Ba₄TiN₄ (space group P1̄, triclinic), interstitial H by r2SCAN with HSE06 band edges -> (-/+) defect level above the top of the valence band 1.05 eV, (-/+) defect level below the bottom of the conduction band 0.62 eV
SrMg₂As₂ (space group P3̄m1, trigonal) by r2SCAN+rVV10 -> calculated minimum direct energy gap 2.24 eV